Task: estimate the r²SCAN+rVV10 result for Rb3Ag2NpBr9 (space group P-3m1).
Answer: E_f -1.46 eV atom⁻¹

Task: estimate the HSE06 result for CsNaTlAs (space group Imm2).
Answer: computed minimum direct energy gap 0.58 eV, computed E_g^SOC 0.45 eV and computed SOC-corrected minimum direct gap 0.57 eV